First-principles data

With optB88-vdW, we obtain for SnGeO₄ (space group #88) a CBM effective mass of 0.14 m₀.
With DFT-PBEsol, we obtain for InGaAlP3 (space group P3m1) a CBM effective mass of 0.10 m₀.
With DFT-PBEsol, we obtain for Hf3ZrO8 (space group P-4m2) a CBM effective mass of 0.93 m₀.
Calculations on ZrHfGe₂O₈ (space group #82) ((001) in-plane biaxial strain of +3%) with WC yield a CBM effective mass of 0.82 m₀.
With DFT (r2SCAN), we obtain for TiSiO₄ (space group #65) ((001) in-plane biaxial strain of -0.5%) a CBM effective mass of 0.93 m₀.
With TASK, we obtain for GaIn₃Te₄ (space group #156) ((0001) in-plane biaxial strain of -3%) a CBM effective mass of 0.44 m₀.
With PBE+D3(BJ), we obtain for antifluorite Li₂S a CBM effective mass of 0.39 m₀.
Calculations on TiAl₂SrO₆ (space group #155) with PBE+U yield a CBM effective mass of 1.22 m₀.